First-principles data

splitting of chemisorbed AlBr2Cl into adsorbed AlBrCl and a bromine adatom on Al-terminated Al3Ti(110); harmonic transition-state theory on optB88-vdW//rev-vdW-DF2 (remark: the same calculation in rev-vdW-DF2 missed its lab check on barriers); log10(k_1/s⁻¹), forward step, T = 200 °C 11.0; log10(k_1/s⁻¹), forward step, T = 300 °C 11.3; log10(k_1/s⁻¹), forward step, T = 400 °C 11.5; log₁₀(k_−1/s⁻¹), reverse step, per site with θ = 1 for each reacting adsorbate, T = 300 °C 11.8; log10 of the reaction probability per incident gas molecule at 300 °C 0.0